DFT results

formula; symmetry; case; functional; remark; formation energy from the elements [eV atom⁻¹]
CeNiPb; P63/mmc; -; r2SCAN meta-GGA; -; -0.37
Ta3W2Co; Cmmm; -; BEEF-vdW; doubtful: it includes the strain energy of another functional's geometry; -0.06
C8H5ClAs4; P-1; -; HSE06+D3(BJ); doubtful: it includes the strain energy of another functional's geometry; 0.39
Sc2CI2; R-3m; started as R-3m; r²SCAN+D3(BJ); -; -1.28
Ni3Al5; C2/m; -; DFT (PBEsol); -; -0.43
Al4GeO4; Cmc2_1; -; HSE06 hybrid DFT; -; -2.23
C16H10CdN4O2; P-1; -; N12; doubtful: it includes the strain energy of another functional's geometry; -0.14
ordered TiGa0.5Al1.5; R-3m; -; HSE06 hybrid DFT; -; -0.39
Ti2ZrPd4Ge2Si2; Immm; -; HSE06 hybrid DFT; -; -0.87
Sr2CoZnO2Se2; P3m1; -; DFT-LDA; doubtful: it includes the strain energy of another functional's geometry; -1.71
V4S2Te3Se3; Pm; -; HSE06 hybrid DFT; doubtful: it includes the strain energy of another functional's geometry; -0.75
In2Al5P3As4; R3m; -; DFT (PBEsol); -; -0.38
Mg5Au3; Cmmm; -; HSE06 hybrid DFT; doubtful: it includes the strain energy of another functional's geometry; -0.48
CaAuMg3; I4mm; -; SOGGA; -; -0.27
C12H16Cl2AuN4O8; P-1; -; SCAN+rVV10; -; -0.14
Pd5Si2; C2/c; -; r2SCAN meta-GGA; -; -0.60
OsRhPtNi; Pmmm; -; DFT (PBEsol); -; 0.17
IrTi7; Fm-3m; -; r2SCAN meta-GGA; -; -0.12
PtCoNi4; Pmmm; -; SCAN+rVV10; doubtful: it includes the strain energy of another functional's geometry; -0.07
Na2UBr6; Fm-3m; -; HSE06 hybrid DFT; -; -1.55
LaErAg2Si2; P-3m1; -; PET-OMat-S (machine-learned potential); -; -0.56
CoAu3In3Sn; Pmm2; spins ferromagnetic; r2SCAN meta-GGA; doubtful: it includes the strain energy of another functional's geometry; -0.08
CoAg2Cu2Al5; Cm; -; DFT (PBEsol); -; -0.20
Co3IrGe4; C2/m; -; r2SCAN meta-GGA; -; -0.08
Re4S2Se5Te; P3m1; -; DFT (PBEsol); doubtful: it includes the strain energy of another functional's geometry; -0.12
BaNa6As; R-3m; -; DFT (PBEsol); -; -0.09
ZrScTi2V2Ru2; P-4m2; -; DFT (PBEsol); -; -0.19
MgAgAlTe3; Cm; -; HSE06 hybrid DFT; -; -0.65
Hg7Se6Te; R3m; -; HSE06 hybrid DFT; doubtful: it includes the strain energy of another functional's geometry; -0.30
Ag5SnSb; P4/mmm; -; SevenNet-0 (machine-learned potential); doubtful: it relaxed to a cell whose proportions differ from the given one's by over 8%; 0.00
TaCu; P2_1/m; -; DFT (PBEsol); doubtful: it relaxed to a cell whose proportions differ from the given one's by over 8%; 0.10
ordered Ba0.5Sr0.5PtSi; P-6m2; -; DFT (PBEsol); -; -0.84